{"compound": "Be2C3", "space_group": "Pnnm", "method": "DSH", "calculated bandgap [eV]": 2.09}
{"compound": "AlWN3", "space_group": "Ama2", "method": "DFT-r2SCAN", "static dielectric constant": 9.5}